At the DFT (r2SCAN) level, an O atom (bonded to 1 In and 2 Ga; 3.07 Å from the defect) at an O vacancy (charge +2; the missing O was bonded to 2 In and 1 Ga; nearest metals In at 2.3 Å, In at 2.5 Å, Ga at 3.0 Å, In at 3.2 Å and Ga at 3.4 Å) in amorphous InGaZnO4 (remark: such values missed their lab check; a learned potential made the glass) shows a ¹⁷O quadrupolar coupling constant C_Q of 5.68 MHz and a ηQ of 0.74.